DFT results

| Crystal | Symmetry | System | Method | Cell parameter a [angstrom] | b-axis length [angstrom] | Unit-cell parameter c [angstrom] | Mean distance between the dopant and its 4 nearest neighbours [angstrom] | per-atom volume change ΔV/V_0 [%] |
|---|---|---|---|---|---|---|---|---|
| monoclinic ordered Ga0.25Al0.75N | Cm, #8 | cadmium replacing gallium (Cd_{Ga}) (site 1 of 2), 1 in 4 | r²SCAN | 10.17 | 6.272 | 7.454 | 2.180 | 2.433 |